First-principles data

r²SCAN+rVV10 gives ZnBe2Te3 (Cc) a dominant facet family's share of the equilibrium crystal shape (ECS) area of 33 % and a sphericity of the equilibrium crystal shape of 0.905.
DFT-r2SCAN predicts that Mn5Co6Ga (Cmmm) (remark: 29% if the elements aren't told apart) has a dominant facet family's share of the equilibrium crystal shape (ECS) area of 21 %.